{"formula": "NbAu2", "sg": "P6/mmm", "case": "Li substituting for Nb, 1 in 9", "xc": "r²SCAN", "average DOS within approximately ±0.4 eV of the Fermi level [states/eV per atom]": 0.373}
{"formula": "La2ZrPd9", "sg": "P4/mmm", "case": "neutral Zr-on-La antisite, 24-atom cell", "xc": "r²SCAN", "average displacement of first-nearest-neighbor atoms away from the defect site [Å]": -0.071, "maximum host-atom displacement Δr_max [Å]": 0.115}
{"formula": "Ca₄BiTe₂Br", "sg": "I4/mmm, tetragonal", "case": "phosphorus-on-bismuth substitution, 1-in-5 replacement", "xc": "HSE06", "lattice parameter a [Å]": 6.298, "lattice constant c [Å]": 12.88, "average of the 6 shortest interatomic distances from the doping site [Å]": 2.931, "relative variation of the volume per atom [%]": -1.528}
{"formula": "Al₂SnIBr₅", "sg": "P1, triclinic", "xc": "r²SCAN", "remark": "doubtful: it includes the strain energy of another functional's geometry", "mixing enthalpy with respect to R3 Al₂SnI₆ and R3 Al₂SnBr₆ [meV/atom]": -0.996}
{"formula": "titanium manganese iridium germanide TiMnIrGe", "sg": "F-43m, cubic", "xc": "HISS", "theoretical bandgap energy [eV]": 1.65}
{"formula": "InAlS2", "sg": "Ima2", "case": "(010) surface, 4.5 Å film", "xc": "HISS", "ionization potential (IP) [eV]": 6.06}
{"formula": "intermetallic Ba₃Pd₇In₂", "sg": "C2/m, monoclinic", "xc": "r2SCAN-L", "remark": "doubtful: it includes the strain energy of another functional's geometry", "formation energy per atom [eV per atom]": -0.61}
{"formula": "antifluorite magnesium germanide", "sg": "Fm-3m, cubic", "xc": "HSE06@PBE", "theoretical bandgap energy [eV]": 0.53, "measured": "band gap = 0.55 eV (cubic)"}
{"formula": "strontium magnesium iridium antimonide Sr₂MgIr₃Sb₄", "sg": "C222, orthorhombic", "xc": "HSE06", "average DOS within approximately ±0.4 eV of the Fermi level [states/eV per atom]": 0.384}
{"formula": "TiMnO4", "sg": "I-4m2", "xc": "OFR2", "largest local magnetic moment (spin contribution) [μ_B]": 2.710}
{"formula": "potassium sodium iodide K₂NaI₃", "sg": "Immm, orthorhombic", "case": "(1 0 0) face, t_film = 7.2 Å", "xc": "GGA-PBEsol", "ionization potential (IP) [eV]": 5.22}
{"formula": "Sc2ZrAl5", "sg": "I4/mmm", "xc": "optB88-vdW", "remark": "doubtful: it includes the strain energy of another functional's geometry", "formation energy per atom [eV per atom]": -0.50}
{"formula": "TaTi₃Si₂Ge₂", "sg": "Pmm2, orthorhombic", "case": "niobium-on-tantalum substitution, 1-in-4 replacement", "xc": "GGA-PBEsol", "ΔE_sub [eV]": -0.28}
{"formula": "rock-salt MgSe", "sg": "Fm-3m", "case": "Pt substituting for Mg, 1 in 16", "xc": "HSEsol", "theoretical widest DOS gap near the Fermi level EF [eV]": 1.614, "theoretical E_LUMO − E_HOMO [eV]": 1.614, "measured": "undoped MgSe (zincblende, F-43m): band gap = 4.0 eV"}
{"formula": "titanium platinum silicide Ti₂PtSi₂", "sg": "P4/mbm, tetragonal", "case": "(1 0 0) face, t_film = 12.4 Å", "xc": "MGGAC", "average DOS within approximately ±0.2 eV of the Fermi level [states/eV per atom]": 0.661}
{"formula": "intermetallic Li₃Zn₅Ag₆", "sg": "Amm2, orthorhombic", "xc": "GGA-PBEsol", "remark": "doubtful: it relaxed to a cell whose proportions differ from the given one's by over 8%", "average DOS within approximately ±0.4 eV of the Fermi level [states/eV per atom]": 0.281, "mixing enthalpy with respect to I4/mmm Li₄Ag₃ and I4/mmm Zn₄Ag₃ [meV/atom]": -48.28}